greenockite (CdS), neutral cadmium interstitial, 36-atom cell, S-rich growth conditions; DFT (LDA) (remark: doubtful: it includes the strain energy of another functional's geometry); formation energy E<sub>f</sub> 3.20 eV
ordered Cd<sub>0.6</sub>Hg<sub>0.4</sub>S<sub>0.2</sub>Te<sub>0.8</sub> in Cm; PET-MAD-S 1.6 (machine-learned potential); speed of sound (shear waves, polycrystal) 1.411 km/s; Debye characteristic temperature from elastic data 147.1 K
CoTiGe in P31m; DFT-PBE; a-axis lattice constant 6.179 Å; c 3.751 Å
Al<sub>3</sub>P<sub>2</sub>As (11-20) surface in P3m1, film thickness 7.8 Å; PBE+D3(BJ); conduction band minimum below the vacuum level 4.35 eV
Ge<sub>2</sub>BiSbTe<sub>5</sub> in Cm; DFT (LDA) (remark: doubtful: the cell and its end members may not have kept one structure); mixing enthalpy with respect to Cm Ge<sub>2</sub>Bi<sub>2</sub>Te<sub>5</sub> and Cm Ge<sub>2</sub>Sb<sub>2</sub>Te<sub>5</sub> 2.262 meV per atom
ordered Hf<sub>0.5</sub>Zr<sub>0.5</sub>Br<sub>3.5</sub>Cl<sub>0.5</sub> in P1; PBE+D3(BJ); density 4.521 g/cm^3; average nearest-neighbor distance 2.527 Å; a-axis lattice constant 6.451 Å; lattice parameter b 6.620 Å; c 7.811 Å; average Cl nearest-neighbor distance 2.480 Å
Ge<sub>2</sub>Al<sub>2</sub>S<sub>5</sub> in P-3m1, 2D form, 1L; vdW-DF-C09; conduction band minimum below the vacuum level 5.36 eV
ordered Mg<sub>0.5</sub>Cd<sub>0.5</sub>Cl<sub>2</sub> in P2/c; DFT (LDA) (remark: doubtful); directionally averaged hole effective mass (harmonic mean) 2.916 m0
NiCoSi<sub>2</sub> in Pmn2<sub>1</sub>, substitutional zinc on the nickel site, 12.5% Zn doping; DFT-PBEsol; a-axis lattice constant 3.189 Å; lattice parameter b 5.168 Å; c 5.703 Å; average of the 10 shortest interatomic distances from the doping site 2.516 Å; relative change in mean atomic volume 1.393 %
ScNbInC in P63mc; DFT-PBEsol; density of states within about 0.2 eV of the Fermi energy 0.352 states/eV per atom
Si<sub>2</sub>CGe (110) surface in Pmn2<sub>1</sub>, film thickness 9.2 Å; DFT-PBEsol; γ<sub>surf</sub> 1.46 J m-2
ordered Rb<sub>2</sub>Se<sub>0.5</sub>S<sub>0.5</sub> in P4/mmm; DFT-PBEsol; mixing enthalpy with respect to Fm-3m Rb<sub>2</sub>Se and Fm-3m Rb<sub>2</sub>S 2.703 meV per atom
GeO2 in Cmmm, B substituting for Ge (site 2 of 2), under +0.75% of biaxial strain in the (110) plane, 25% B; LAK; total spin magnetic moment of the cell 1 μ_B; largest atomic spin magnetic moment 0.376 μ_B
perovskite MgKF<sub>3</sub> in Pm-3m, neutral missing fluorine atom, 40-atom simulation cell; DFT-r2SCAN; average outward relaxation of the first-neighbor shell around the defect 0.002 Å; maximum atomic displacement in the host lattice 0.037 Å
PbSiN<sub>2</sub> in P3m1; DFT (LDA) (remark: doubtful); CBM effective mass 0.60 m0
HfV<sub>2</sub>Si in Fm-3m, neutral hafnium antisite on the vanadium site, relative to the pure elements, supercell of 32 atoms; DFT-PBEsol (remark: doubtful); formation energy E<sub>f</sub> 0.89 eV